{"compound": "Al-terminated θ-CuAl₂(001)/O-terminated α-quartz SiO₂(0001) coincidence interface with Ni on the Al site", "system": "1 solute per 1.08 nm², 3:5 surface unit cell match, twist angle 15°, SiO₂ strain 3.5% and -0.4%", "method": "PBEsol", "remark": "not checked against measurements; an idealized interface, with no sites tried inside the SiO2; the partner has distorted; may depend strongly on the coverage; the solute relaxes over 1 Å off that site", "impurity segregation energy at the most favourable site with respect to a substitutional lattice site in bulk CuAl₂ (negative = exothermic) [eV]": -0.91}